DFT-r2SCAN gives interstitial H near the interface of nitrided SiO2 on 4H-SiC(11-20) (4.9 Å into the amorphous SiO2 from interface 2, bonded to 1 O at charge +1, bonded to 1 Si at charge -1) (remark: one site in one model; its depth differs with its charge; the same calculation in HSE06 missed its lab check) a U_eff (q = 0) of -0.91 eV.